DFT results

Mg-for-Al substitution at the (10-10) 180° domain wall of wurtzite-structure AlN, zigzag IDB* held planar during migration, -2% biaxial strain normal to the polar axis, one defect in charge state -1 per 92 Å² of boundary by r2SCAN+rVV10 (remark: not checked against measurements) -> intrinsic domain-wall motion barrier (no defect) for the same wall area 3.814 eV
gaseous isopropoxodimethylaluminium dimer ([AlMe2(OiPr)]2), O atom (bonded to C and 2 Al; one of 2 alike), molecule in isolation by r2SCAN+rVV10 -> internuclear distance of the oxygen-carbon bond 1.44 angstrom, internuclear distance of the oxygen-aluminum bond 1.85 angstrom
the reaction CH2OH* → CH2* + OH* on Al/Sc-terminated Al3Sc(111) by r2SCAN+rVV10//rev-vdW-DF2 (remark: the same calculation in rev-vdW-DF2 missed its lab check) -> activation energy from the adsorbed reactant 0.60 eV
interstitial chlorine in amorphous indium gallium zinc oxide (In:Ga:Zn = 2:3:1), where the charge -1 state is a chloride ion with Cl bound to one In at 2.54 Å and one Ga at 2.56 Å, Fermi energy at the conduction band edge, relative to half a Cl<sub>2</sub> molecule by HSE06 (relaxed in HSE06) (remark: a learned potential made the glass; not checked against measurements; one site in one model; the glass itself moved as HSE06 relaxed it) -> defect formation energy, q = -1 -0.93 eV